DFT results

With rev-vdW-DF2, we obtain for elemental selenium (Se) in C2221 (under uniaxial strain of +1% in the [100] direction) a cell length a of 5.438 Å, a cell parameter along the b axis of 8.858 Å, a c-axis lattice parameter of 4.737 Å, a D_calc of 4.598 g cm⁻³, a mean nearest-neighbour distance of 2.304 Å and a shortest Se–neighbor distance in the first coordination shell of 2.304 Å. When unstrained Se (α, blue, hexagonal, P3121) is measured, the density is 4.79 g/cm³ (293 K). With r2SCAN meta-GGA, we obtain for strontium silicofluoride (SrSiF6) in R-3 a cell length a of 5.127 Å, a c-axis lattice parameter of 14.25 Å, a D_calc of 3.527 g cm⁻³ and a mean nearest-neighbour distance of 1.791 Å. With r2SCAN meta-GGA, we obtain for Al2NiCo in Pmma (-1% equibiaxial strain in (010)) a cell length a of 4.000 Å, a cell parameter along the b axis of 2.843 Å, a c-axis lattice parameter of 8.018 Å, a D_calc of 6.250 g cm⁻³, a mean nearest-neighbour distance of 2.447 Å and a shortest Co–neighbor distance in the first coordination shell of 2.442 Å. Calculations on phosphorus(III) fluoride (PF3) in Ama2 (+1.5% equibiaxial strain in (100)) with HSE06+D3 yield a cell length a of 7.952 Å, a cell parameter along the b axis of 8.258 Å, a c-axis lattice parameter of 4.540 Å, a D_calc of 1.960 g cm⁻³, a mean nearest-neighbour distance of 1.576 Å and a shortest P–neighbor distance in the first coordination shell of 1.575 Å.